Calculated properties

monoclinic La3NPBi (001) (P2_1/m), thickness t = 9.3 Å | WC | mean density of states in a window of roughly ±0.2 eV centred on E_F: 0.123 states/eV per atom
HfTaS2Te2, sheet | r²SCAN+rVV10 | electron work function: 4.7 eV
tetragonal NiSi (101) (P4/mmm), thickness t = 10.1 Å | r2SCAN | average nearest-neighbor distance ⟨d_NN⟩: 2.399 Å | film thickness (nucleus to nucleus): 8.259 Å | closest atom–atom distance: 2.357 Å
RhCo4 (I4/mmm), (110) surface, 7.2 Å film | HSE06 (remark: doubtful: the cells may be in different spin or electronic states, so their differences needn't come from the stated change) | mean density of states in a window of roughly ±0.2 eV centred on E_F: 0.268 states/eV per atom | spin polarization near the Fermi level: -14.20 % | largest single-site spin moment (m_max): 2.323 μB
tetragonal Nb14ZnSn (P4/mmm), W-on-Nb substitution (W_{Nb}) (site 1 of 5), substituted fraction x = 1/28 | r2SCAN | lattice parameter a: 6.610 Å | unit-cell parameter c: 6.588 Å | mean dopant–neighbour distance over the 8 closest atoms: 2.769 Å | per-atom volume change ΔV/V_0: -0.338 %
monoclinic InSbS2Se (P2_1/m) | r²SCAN+D3(BJ)-ATM | computed bandgap: 1.4 eV
orthorhombic MgHg2Te3 (100) (Cmc2_1), thickness t = 20.6 Å | r2SCAN | EA: 4.3 eV
tetragonal HfZrTi2Pd2 (I4/mmm) | PET-OMat-S (machine-learned potential) | G_VRH: 48.13 GPa | Young's modulus E in the Hill approximation: 128.4 GPa | highest Γ-point phonon frequency of the simulation cell: 261.0 cm⁻¹ | E_mix (ref. ZrTiPd and HfTiPd, both P4/mmm): 1.123 meV per atom | Poisson's ratio ν_H in the Hill approximation: 0.334 | polycrystalline P-wave velocity: 4.661 km/s